DFT results

[HSE06-D3(BJ)//r2SCAN+rVV10 with a ωB97M-V cluster correction] α-cristobalite SiO2(101) with 4.9 single silanols per nm², reaction O-H* + LaCp3 → O-La(C5H5)2* + CpH (first ligand exchange), 1.63 nm² cell (remark: r2SCAN+rVV10 missed its lab check on barriers; the path ends above the lowest product, and the step's own rise may be far lower): overall barrier (largest rise from any state to a later one, desorption included) = 1.34 eV